Simulation summary

V_O–N complex near the a-Al2O3/a-In3GaZn2O8 interface, depth in a-Al2O3 = 0.4 Å, relative to interface 2 by TASK (remark: one site in one model; one charge is only metastable; includes a wider rearrangement of the stack; the same calculation in HSE06 missed its lab check) => thermodynamic charge-state transition energy (+1/0) measured from the valence band top of amorphous In3GaZn2O8 -0.01 eV
interstitial H near the interface of amorphous HfO2 on amorphous In3GaZn2O8, 0.1 Å into the amorphous HfO2 from interface 2, bonded to 1 O at charge +1, bonded to 1 Hf + 1 In at charge -1 by r²SCAN (remark: one site in one model; one charge is only metastable; its depth differs with its charge; the same calculation in HSE06 missed its lab check) => thermodynamic charge-state transition energy (+1/-1) measured from the valence band top of amorphous In3GaZn2O8 2.42 eV